Calculated properties

When tetragonal Be1 Hg1 Te4 Zn2 [P$\bar{4}$2m] is calculated with PBEsol, the Debye temperature from elastic wave velocities is 209.3 K. When cubic Mg1 Mo1 O6 Ra1 Sr1 [F$\bar{4}$3m] (cell parameters taken from BaSrMgMoO$_6$) is calculated with r2SCAN, the minimum optical phonon frequency ω$_{min}$ at the Γ point (imaginary modes negative) is 53.68 1/cm, the average ε$_∞$ is 4.507, the direction-averaged n(0) is 2.123 and the double refraction (n$_e$ − n$_o$) is 0.000. When rhombohedral Mg1 Pb3 Se2 Te2 [R3m] is calculated with LDA, the atomic volume is 28.2 Å³/atom. We ran HSE06 on tetragonal Au1 Sc2 Zn1 [P4/mmm] and found that its formation energy from the elements is -0.66 eV per atom.